Calculations on a RbKMgH₄(1 0 0) slab (I4mm) (slab thickness = 8.1 Å) with DFT-HSE06 yield a calculated band gap of 3.32 eV.